DFT results

HSE06 on r2SCAN geometries gives a Zn atom (bonded to 3 O; to 4 O without the defect; 2.47 Å from the defect) at an O vacancy holding one H (charge -1; as H on metal; the missing O was bonded to 2 Ga and 2 Zn; nearest metals Ga at 1.8 Å, Zn at 2.5 Å, Ga at 2.9 Å, In at 3.3 Å and Zn at 3.5 Å) in low-density a-InGaZnO4 (ρ = 5.24 g/cm³) (remark: such values missed their lab check; a learned potential made the glass; it may ionize in a larger cell; metals trap two of the electrons, and in HSE06 such forms are almost never as stable as charge +1; includes a lasting rearrangement of the glass) a ⁶⁷Zn quadrupole coupling constant (C_Q) of 53.5 MHz.